At the r²SCAN level, Re10Ta5TiN24 (P-1, No. 2) shows a net magnetic moment μ of 0.00 μ_B/atom.